According to HSE06 band edges on the r²SCAN+rVV10 line-up, a shorted metal-ferroelectric-metal structure of Pca2_1 HfO2(001) with Re(0001) as top and bottom electrodes (thickness 8 cation layers, hcp-Re strained to the film's in-plane lattice, single domain, abrupt interfaces, cubic fluorite as the polarization reference) (remark: this method missed its lab check; the electrode is strained by up to 5.3%) has an n-type SBH (polarization away from the interface) of 1.89 eV, an electron injection barrier at the electrode to which the polarization points of 3.24 eV, a φ_Bp at the interface where P points from the electrode into the film of 4.32 eV and a depth of the valence-band maximum below the electrode Fermi level (P toward the interface) of 2.97 eV.

According to TASK on r²SCAN+rVV10 geometries, a shorted capacitor of polar (Pca21) Hf0.5Zr0.5O2 (111) between Rh(111) electrodes (6 cation planes thick, ordered alloy, fcc Rh strained to fit the film, abrupt single-domain model, polarization counted from cubic fluorite, with 1/2 O removed for each outermost cation at its top interface, polarized away from the top interface) (remark: the same calculation in HSE06 missed its lab check) has an n-type SBH (polarization away from the interface) of 2.15 eV, an electron injection barrier at the electrode to which the polarization points of 2.54 eV, a φ_Bp at the interface where P points from the electrode into the film of 3.16 eV and a depth of the valence-band maximum below the electrode Fermi level (P toward the interface) of 2.76 eV.

According to HSE06 band edges on the r²SCAN+rVV10 line-up, a (001)-oriented SrRuO3/P4mm-PbTiO3/SrRuO3 heterostructure with RuO2-terminated electrodes under short-circuit boundary conditions (17 cation planes thick, ending in PbO, cubic perovskite SrRuO3 strained to fit the film, abrupt single-domain model, with La in place of all the outermost cations at its top interface, polarized away from the top interface, reached by spontaneous reversal from the opposite polarity) (remark: this method missed its lab check; sensitive to spin; carriers spilled into the film in r2SCAN+rVV10, so barriers and fields reflect a pinned band edge, not the interface) has an n-type SBH (polarization away from the interface) of 1.26 eV, an electron injection barrier at the electrode to which the polarization points of 0.42 eV, a φ_Bp at the interface where P points from the electrode into the film of 1.65 eV and a depth of the valence-band maximum below the electrode Fermi level (P toward the interface) of 2.49 eV.

At the spin-polarized r²SCAN+rVV10 on geometries relaxed without spin level, a shorted capacitor of polar (Pca21) Hf0.5Zr0.5O2 (001) between Ti-ended TiN(111) electrodes (8 cation planes thick, ordered alloy, rock-salt TiN strained to fit the film, abrupt single-domain model, polarization counted from cubic fluorite, with Mo in place of the metal of the electrode's first plane at its top interface, polarized toward the top interface) (remark: the same calculation in HSE06 missed its lab check) shows an n-type SBH (polarization away from the interface) of 0.96 eV, an electron injection barrier at the electrode to which the polarization points of 1.96 eV, a φ_Bp at the interface where P points from the electrode into the film of 3.67 eV and a depth of the valence-band maximum below the electrode Fermi level (P toward the interface) of 2.67 eV.

At the LDA on r²SCAN+rVV10 geometries level, wurtzite Al0.86Sc0.14N(0001) sandwiched between short-circuited Ti(0001) electrodes (single-domain film 8 cation planes thick, less abundant cation ordered in zigzag chains, hexagonal close-packed titanium strained to match the film) (remark: the same calculation in HSE06 missed its lab check; an interface reacted) shows an n-type SBH (polarization away from the interface) of 0.57 eV, an electron injection barrier at the electrode to which the polarization points of 1.54 eV, a φ_Bp at the interface where P points from the electrode into the film of 2.77 eV and a depth of the valence-band maximum below the electrode Fermi level (P toward the interface) of 1.80 eV.

According to PBEsol with a finer k-mesh on r²SCAN+rVV10 geometries, a shorted capacitor of wurtzite Al0.67Sc0.33N (0001) on Mo(110) and under Ti-ended TiN(111) (8 cation planes thick, ordered alloy with zigzag chains of the rarer cation, bcc Mo and rock-salt TiN strained to fit the film, abrupt single-domain model, polarized toward the top interface) (remark: the same calculation in HSE06 missed its lab check; the top electrode is strained by up to 5.6%) has an n-type SBH (polarization away from the interface) of 0.88 eV, an electron injection barrier at the electrode to which the polarization points of 1.50 eV, a φ_Bp at the interface where P points from the electrode into the film of 2.03 eV and a depth of the valence-band maximum below the electrode Fermi level (P toward the interface) of 1.41 eV.

At the LDA on r²SCAN+rVV10 geometries level, a (001)-oriented ferroelectric PbZr0.5Ti0.5O3 film (P4mm) sandwiched between short-circuited cobalt-terminated CoAl(001) electrodes (17 cation planes thick, ending in (Zr,Ti)O2, ordered alloy, CsCl-type CoAl strained to fit the film, abrupt single-domain model) (remark: the same calculation in HSE06 missed its lab check; sensitive to spin; a band edge is near the Fermi level in r2SCAN+rVV10, so carriers may spill into the film) shows an n-type SBH (polarization away from the interface) of 1.10 eV, an electron injection barrier at the electrode to which the polarization points of -0.02 eV, a φ_Bp at the interface where P points from the electrode into the film of 1.25 eV and a depth of the valence-band maximum below the electrode Fermi level (P toward the interface) of 2.38 eV.

At the spin-polarized r²SCAN+rVV10 on geometries relaxed without spin level, a zero-bias junction of FE HfO2(001) (Pca2_1) with Ti-terminated TiN(111) on both sides (8 cation planes thick, rock-salt TiN strained to fit the film, abrupt single-domain model, polarization counted from cubic fluorite, with 1/2 O added and 1/2 H added for each outermost cation at its top interface, polarized toward the top interface) (remark: the same calculation in HSE06 missed its lab check) shows an n-type SBH (polarization away from the interface) of 1.07 eV, an electron injection barrier at the electrode to which the polarization points of 1.11 eV, a φ_Bp at the interface where P points from the electrode into the film of 3.90 eV and a depth of the valence-band maximum below the electrode Fermi level (P toward the interface) of 3.86 eV.

At the PBEsol with a finer k-mesh on r²SCAN+rVV10 geometries level, a (001)-oriented ferroelectric PbZr0.5Ti0.5O3 film (P4mm) sandwiched between short-circuited rhodium-terminated RhAl(001) electrodes (17 cation planes thick, ending in (Zr,Ti)O2, ordered alloy, CsCl-type RhAl strained to fit the film, abrupt single-domain model) (remark: the same calculation in HSE06 missed its lab check; the electrode is strained by up to 5.2%; carriers spilled into the film in r2SCAN+rVV10, so barriers and fields reflect a pinned band edge, not the interface) shows an n-type SBH (polarization away from the interface) of 1.20 eV, an electron injection barrier at the electrode to which the polarization points of -0.15 eV, a φ_Bp at the interface where P points from the electrode into the film of 1.21 eV and a depth of the valence-band maximum below the electrode Fermi level (P toward the interface) of 2.57 eV.

According to PBEsol with a finer k-mesh on r²SCAN+rVV10 geometries, a shorted capacitor of tetragonal (P4mm) PbZr0.5Ti0.5O3 (001) between TiC(001) electrodes (16 cation planes thick, ending in (Zr,Ti)O2 below and PbO above, ordered alloy, rock-salt TiC strained to fit the film, abrupt single-domain model, polarized away from the top interface) (remark: the same calculation in HSE06 missed its lab check; the electrode is strained by up to 7.7%; carriers spilled into the film in r2SCAN+rVV10, so barriers and fields reflect a pinned band edge, not the interface) has an n-type SBH (polarization away from the interface) of 1.34 eV, an electron injection barrier at the electrode to which the polarization points of -0.14 eV, a φ_Bp at the interface where P points from the electrode into the film of 1.08 eV and a depth of the valence-band maximum below the electrode Fermi level (P toward the interface) of 2.56 eV.

According to TASK on r²SCAN+rVV10 geometries, a shorted capacitor of tetragonal (P4mm) PbTiO3 (001) between Au(001) electrodes (17 cation planes thick, ending in TiO2, fcc Au strained to fit the film, abrupt single-domain model) (remark: the same calculation in HSE06 missed its lab check; the electrode is strained by up to 5.7%; sensitive to the k-mesh; a band edge is near the Fermi level in r2SCAN+rVV10, so carriers may spill into the film) has an n-type SBH (polarization away from the interface) of 1.43 eV, an electron injection barrier at the electrode to which the polarization points of 0.37 eV, a φ_Bp at the interface where P points from the electrode into the film of 1.08 eV and a depth of the valence-band maximum below the electrode Fermi level (P toward the interface) of 2.14 eV.

At the r²SCAN+rVV10 level, a parallel-plate capacitor of wurtzite-type ZnO(0001) with both Mo(110) plates grounded (8 cation planes, bcc Mo electrodes strained to the film, single domain) (remark: the same calculation in HSE06 missed its lab check; an interface reacted; carriers spilled into the film in r2SCAN+rVV10, so barriers and fields reflect a pinned band edge, not the interface) shows an n-type SBH (polarization away from the interface) of -0.72 eV, an electron injection barrier at the electrode to which the polarization points of -0.61 eV, a φ_Bp at the interface where P points from the electrode into the film of 1.90 eV and a depth of the valence-band maximum below the electrode Fermi level (P toward the interface) of 1.79 eV.

According to spin-polarized r²SCAN+rVV10 on geometries relaxed without spin, a shorted capacitor of polar (Pca21) Hf0.5Zr0.5O2 (001) between Ta-ended TaN(111) electrodes (8 cation planes thick, ordered alloy, rock-salt TaN strained to fit the film, abrupt single-domain model, polarization counted from cubic fluorite, with 1/2 O removed and 1/2 N added for each outermost cation at its top interface, polarized toward the top interface) (remark: the same calculation in HSE06 missed its lab check; an electrode reconstructed; a band edge is near the Fermi level in r2SCAN+rVV10, so carriers may spill into the film; electrons in the film probably pin an interface's barrier) has an n-type SBH (polarization away from the interface) of 0.91 eV, an electron injection barrier at the electrode to which the polarization points of 0.18 eV, a φ_Bp at the interface where P points from the electrode into the film of 3.68 eV and a depth of the valence-band maximum below the electrode Fermi level (P toward the interface) of 4.41 eV.

According to PBEsol with a finer k-mesh on r²SCAN+rVV10 geometries, a shorted capacitor of wurtzite ZnO (0001) between Cu(111) electrodes (8 cation planes thick, fcc Cu strained to fit the film, abrupt single-domain model) (remark: the same calculation in HSE06 missed its lab check; sensitive to the k-mesh; a band edge is near the Fermi level in r2SCAN+rVV10, so carriers may spill into the film) has an n-type SBH (polarization away from the interface) of -0.40 eV, an electron injection barrier at the electrode to which the polarization points of -0.14 eV, a φ_Bp at the interface where P points from the electrode into the film of 1.11 eV and a depth of the valence-band maximum below the electrode Fermi level (P toward the interface) of 0.84 eV.

At the spin-polarized r²SCAN+rVV10 on geometries relaxed without spin level, a shorted capacitor of wurtzite Al0.86B0.14N (0001) between V-ended VN(111) electrodes (8 cation planes thick, ordered alloy with zigzag chains of the rarer cation, rock-salt VN strained to fit the film, single domain) (remark: the same calculation in HSE06 missed its lab check; an interface reacted; sensitive to spin) shows an n-type SBH (polarization away from the interface) of 2.18 eV, an electron injection barrier at the electrode to which the polarization points of 2.37 eV, a φ_Bp at the interface where P points from the electrode into the film of 2.93 eV and a depth of the valence-band maximum below the electrode Fermi level (P toward the interface) of 2.74 eV.

At the PBEsol on r²SCAN+rVV10 geometries level, a parallel-plate capacitor of wurtzite-type AlN(0001) with both Pt(111) plates grounded (8 cation planes thick, fcc Pt strained to fit the film, abrupt single-domain model, with 1/3 N removed and 1/3 O added for each outermost cation at its top interface, polarized toward the top interface) (remark: the same calculation in HSE06 missed its lab check; an electrode reconstructed) shows an n-type SBH (polarization away from the interface) of 2.97 eV, an electron injection barrier at the electrode to which the polarization points of 2.24 eV, a φ_Bp at the interface where P points from the electrode into the film of 1.23 eV and a depth of the valence-band maximum below the electrode Fermi level (P toward the interface) of 1.95 eV.

According to LDA on r²SCAN+rVV10 geometries, a short-circuited Ir(110)/HfO2(100)/Ir(110) capacitor with a tetragonal (P42/nmc) film (8 cation planes, film clamped to the polar phase's lattice, pseudocubic indices, fourfold axis in-plane along the polar phase's long axis, fcc Ir strained to the film, abrupt single-domain model) (remark: the same calculation in HSE06 missed its lab check) has an average electron Schottky barrier of the top and bottom interfaces of 1.79 eV and a p-type SBH (average of both contacts) of 2.60 eV.

At the LDA on r²SCAN+rVV10 geometries level, a (001)-oriented ferroelectric PbZr0.5Ti0.5O3 film (P4mm) sandwiched between short-circuited iridium-terminated IrAl(001) electrodes (16 cation planes thick, ending in (Zr,Ti)O2 below and PbO above, ordered alloy, CsCl-type IrAl strained to fit the film, abrupt single-domain model, polarized toward the top interface) (remark: the same calculation in HSE06 missed its lab check; the electrode is strained by up to 5.7%; sensitive to the k-mesh) shows an n-type SBH (polarization away from the interface) of 0.97 eV, an electron injection barrier at the electrode to which the polarization points of 0.89 eV, a φ_Bp at the interface where P points from the electrode into the film of 1.37 eV and a depth of the valence-band maximum below the electrode Fermi level (P toward the interface) of 1.45 eV.

According to LDA on r²SCAN+rVV10 geometries, a shorted capacitor of wurtzite Al0.67Sc0.33N (0001) on Pt(111) and under Pd(111) (8 cation planes thick, ordered alloy with zigzag chains of the rarer cation, fcc Pt and fcc Pd strained to fit the film, abrupt single-domain model, polarized away from the top interface) (remark: the same calculation in HSE06 missed its lab check) has an n-type SBH (polarization away from the interface) of 1.70 eV, an electron injection barrier at the electrode to which the polarization points of 1.76 eV, a φ_Bp at the interface where P points from the electrode into the film of 1.07 eV and a depth of the valence-band maximum below the electrode Fermi level (P toward the interface) of 1.00 eV.

At the LDA on r²SCAN+rVV10 geometries level, a short-circuited CoSi2(001)/Hf0.5Zr0.5O2(001)/CoSi2(001) capacitor with a ferroelectric Pca2_1 film and Si-terminated electrodes (8 cation planes thick, ordered alloy, fluorite-type CoSi2 strained to fit the film, abrupt single-domain model, polarization counted from cubic fluorite, with 1/2 H added for each outermost cation at its top interface, polarized away from the top interface) (remark: the same calculation in HSE06 missed its lab check; the electrode is strained by up to 5.1%) shows an n-type SBH (polarization away from the interface) of 1.05 eV, an electron injection barrier at the electrode to which the polarization points of 1.22 eV, a φ_Bp at the interface where P points from the electrode into the film of 2.91 eV and a depth of the valence-band maximum below the electrode Fermi level (P toward the interface) of 2.74 eV.

According to PBEsol with a finer k-mesh on r²SCAN+rVV10 geometries, a shorted PbZr0.5Ti0.5O3-based FeCAP (P4mm phase, (001) orientation) with V(001) electrodes (16 cation planes thick, ending in (Zr,Ti)O2 below and PbO above, ordered alloy, bcc V strained to fit the film, single domain, polarized toward the top interface) (remark: the same calculation in HSE06 missed its lab check; the electrode is strained by up to 5.3%; a band edge is near the Fermi level in r2SCAN+rVV10, so carriers may spill into the film) has an n-type SBH (polarization away from the interface) of 0.07 eV, an electron injection barrier at the electrode to which the polarization points of 0.49 eV, a φ_Bp at the interface where P points from the electrode into the film of 2.32 eV and a depth of the valence-band maximum below the electrode Fermi level (P toward the interface) of 1.90 eV.

According to LDA on r²SCAN+rVV10 geometries, a polar o-phase (Pca21) Hf0.5Zr0.5O2 (111) layer between two grounded Pt (111) contacts (6 cation planes thick, ordered alloy, fcc Pt strained to fit the film, abrupt single-domain model, polarization counted from cubic fluorite, with Nb in place of all the outermost cations and 1/2 O added for each outermost cation at its top interface, polarized away from the top interface) (remark: the same calculation in HSE06 missed its lab check; an electrode reconstructed) has an n-type SBH (polarization away from the interface) of 1.68 eV, an electron injection barrier at the electrode to which the polarization points of 2.06 eV, a φ_Bp at the interface where P points from the electrode into the film of 2.26 eV and a depth of the valence-band maximum below the electrode Fermi level (P toward the interface) of 1.87 eV.

At the RPBE on r²SCAN+rVV10 geometries level, a zero-bias junction of FE ZrO2(001) (Pca2_1) with Ti-terminated TiN(111) on both sides (8 cation planes thick, rock-salt TiN strained to fit the film, abrupt single-domain model, polarization counted from cubic fluorite, with 1/2 H added for each outermost cation at its top interface, polarized away from the top interface) (remark: the same calculation in HSE06 missed its lab check; a band edge is near the Fermi level in r2SCAN+rVV10, so carriers may spill into the film; electrons in the film probably pin an interface's barrier) shows an n-type SBH (polarization away from the interface) of 0.62 eV, an electron injection barrier at the electrode to which the polarization points of 0.23 eV, a φ_Bp at the interface where P points from the electrode into the film of 3.34 eV and a depth of the valence-band maximum below the electrode Fermi level (P toward the interface) of 3.74 eV.

According to r²SCAN+rVV10, a parallel-plate capacitor of wurtzite-type Al0.75Y0.25N(0001) with both Ni(111) plates grounded (8 cation layers, ordered zigzag chains of the minority cation, mismatch taken up by straining the fcc Ni, abrupt interfaces, no domain walls) (remark: the same calculation in HSE06 missed its lab check) has an n-type SBH (polarization away from the interface) of 1.45 eV, an electron injection barrier at the electrode to which the polarization points of 1.87 eV, a φ_Bp at the interface where P points from the electrode into the film of 1.83 eV and a depth of the valence-band maximum below the electrode Fermi level (P toward the interface) of 1.41 eV.

According to TASK on r²SCAN+rVV10 geometries, a shorted capacitor of tetragonal (P4mm) BaTiO3 (001) between Ru(0001) electrodes (11 cation planes thick, ending in BaO, hcp Ru strained to fit the film, single domain) (remark: the same calculation in HSE06 missed its lab check; an interface reacted) has an n-type SBH (polarization away from the interface) of 0.66 eV, an electron injection barrier at the electrode to which the polarization points of 0.79 eV, a φ_Bp at the interface where P points from the electrode into the film of 1.97 eV and a depth of the valence-band maximum below the electrode Fermi level (P toward the interface) of 1.84 eV.

At the PBEsol with a finer k-mesh on r²SCAN+rVV10 geometries level, a (001)-oriented ferroelectric KNbO3 film (P4mm) sandwiched between short-circuited cobalt-terminated CoAl(001) electrodes (16 cation planes thick, ending in NbO2 below and KO above, CsCl-type CoAl strained to fit the film, abrupt single-domain model, polarized toward the top interface, reached by spontaneous reversal from the opposite polarity) (remark: the same calculation in HSE06 missed its lab check; sensitive to the k-mesh; carriers spilled into the film in r2SCAN+rVV10, so barriers and fields reflect a pinned band edge, not the interface) shows an n-type SBH (polarization away from the interface) of 0.24 eV, an electron injection barrier at the electrode to which the polarization points of -0.12 eV, a φ_Bp at the interface where P points from the electrode into the film of 1.31 eV and a depth of the valence-band maximum below the electrode Fermi level (P toward the interface) of 1.67 eV.

According to PBEsol on r²SCAN+rVV10 geometries, a shorted capacitor of tetragonal (P4mm) KNbO3 (001) between Ir(001) electrodes (16 cation planes thick, ending in NbO2 below and KO above, fcc Ir strained to fit the film, abrupt single-domain model, polarized toward the top interface) (remark: the same calculation in HSE06 missed its lab check; sensitive to the k-mesh; a band edge is near the Fermi level in r2SCAN+rVV10, so carriers may spill into the film) has an n-type SBH (polarization away from the interface) of 0.12 eV, an electron injection barrier at the electrode to which the polarization points of -0.12 eV, a φ_Bp at the interface where P points from the electrode into the film of 1.43 eV and a depth of the valence-band maximum below the electrode Fermi level (P toward the interface) of 1.67 eV.

At the r²SCAN+rVV10 level, a zero-bias junction of FE ZrO2(001) (Pca2_1) with Zr-terminated ZrN(111) on both sides (abrupt monodomain MFM stack, ferroelectric of 8 cation layers, rs-ZrN strained to its lattice, P with respect to cubic fluorite) (remark: the same calculation in HSE06 missed its lab check; the electrode is strained by up to 6.2%; a band edge is near the Fermi level in r2SCAN+rVV10, so carriers may spill into the film; electrons in the film probably pin an interface's barrier) shows an n-type SBH (polarization away from the interface) of 0.77 eV and an electron injection barrier at the electrode to which the polarization points of 0.16 eV.

According to RPBE on r²SCAN+rVV10 geometries, a shorted capacitor of tetragonal (P4mm) BaTiO3 (001) between VN(001) electrodes (16 cation planes thick, ending in TiO2 below and BaO above, rock-salt VN strained to fit the film, abrupt single-domain model, polarized away from the top interface) (remark: the same calculation in HSE06 missed its lab check; carriers spilled into the film in r2SCAN+rVV10, so barriers and fields reflect a pinned band edge, not the interface) has an n-type SBH (polarization away from the interface) of -0.41 eV, an electron injection barrier at the electrode to which the polarization points of -0.09 eV, a φ_Bp at the interface where P points from the electrode into the film of 2.33 eV and a depth of the valence-band maximum below the electrode Fermi level (P toward the interface) of 2.01 eV.

According to LDA on r²SCAN+rVV10 geometries, a shorted metal-ferroelectric-metal structure of Pca2_1 Hf0.5Zr0.5O2(001) with W(110) as top and bottom electrodes (8 cation planes thick, ordered alloy, bcc W strained to fit the film, single domain, polarization counted from cubic fluorite, with Si in place of all the outermost cations at its top interface, polarized away from the top interface) (remark: the same calculation in HSE06 missed its lab check; an interface reacted) has an n-type SBH (polarization away from the interface) of 1.57 eV.

According to PBEsol with a finer k-mesh on r²SCAN+rVV10 geometries, a parallel-plate capacitor of wurtzite-type Al0.67Sc0.33N(0001) with both Mo(110) plates grounded (8 cation planes thick, ordered alloy with zigzag chains of the rarer cation, bcc Mo strained to fit the film, abrupt single-domain model, with 1/3 N removed and 1/3 O added for each outermost cation at its top interface, polarized toward the top interface) (remark: the same calculation in HSE06 missed its lab check) has an n-type SBH (polarization away from the interface) of 0.79 eV, an electron injection barrier at the electrode to which the polarization points of 0.63 eV, a φ_Bp at the interface where P points from the electrode into the film of 2.01 eV and a depth of the valence-band maximum below the electrode Fermi level (P toward the interface) of 2.16 eV.

At the PBEsol with a finer k-mesh on r²SCAN+rVV10 geometries level, a shorted capacitor of wurtzite Ga0.67Sc0.33N (0001) between Ta(110) electrodes (8 cation planes thick, ordered alloy with zigzag chains of the rarer cation, bcc Ta strained to fit the film, single domain) (remark: the same calculation in HSE06 missed its lab check; the electrode is strained by up to 6.4%; an interface reacted; rough, as the potential in the film isn't linear) shows an n-type SBH (polarization away from the interface) of 1.03 eV, an electron injection barrier at the electrode to which the polarization points of 0.92 eV, a φ_Bp at the interface where P points from the electrode into the film of 1.96 eV and a depth of the valence-band maximum below the electrode Fermi level (P toward the interface) of 2.07 eV.